Computed values

compound & space group & functional & result & expt. \\
\hline
Mg2Sc2Se5 & C2/m & r2SCAN+rVV10 & calculated E$_{g}$^dir 1.49 eV & - \\
SiAs$_{2}$Se$_{7}$ & P1 & r2SCAN+rVV10 & volume 28.5 A^3/atom & - \\
InSe & C2/m & r2SCAN+rVV10 & volume 33.4 A^3/atom & - \\
In$_{2}$Se$_{3}$ & Fddd & r2SCAN+rVV10 & calculated E$_{g}$^dir 0.84 eV & In2Se3 (phase not stated): smallest direct gap 1.42 eV (direct) \\